- Ru2 Sc1 [Fd-3m]: DFT (PBEsol) bulk elastic modulus 208 GPa
- Cd1 Hf2 Mo1 [P4/mmm]: PET-MAD-S 1.6 (machine-learned potential) bulk elastic modulus 117 GPa
- La3 Ru1 Sn1 [Pm-3m]: DFT (PBEsol) bulk elastic modulus 59 GPa
- N1 Nb1 O2 Sr1 [P4/mmm]: r2SCAN meta-GGA bulk elastic modulus 198 GPa
- Mo3VS8 [P63/mmc]: rVV10 bulk elastic modulus 57 GPa
- Bi1 In1 Zr6 [Pm-3]: DFT (PBEsol) bulk elastic modulus 106 GPa
- Cr1 Hf5 Mn6 [Immm]: MACE-MPA-0 (machine-learned potential) bulk elastic modulus 126 GPa
- Ba2 N2 Ru1 [I4/mmm]: r2SCAN meta-GGA (remark: doubtful: differences from other cells or methods may come from unequal k-meshes, smearings or other settings) bulk elastic modulus 61 GPa
- Ca2Al2Te5 [P-3m1]: HSE06+D3 bulk elastic modulus 23 GPa
- C1 Hf2 [P-3m1]: AM05 bulk elastic modulus 148 GPa
- S6 Se2 Ti1 Zr3 [R-3m]: DFT (PBEsol) bulk elastic modulus 43 GPa
- CoNi4Pd3 [Cmmm]: EAM (force field) bulk elastic modulus 155 GPa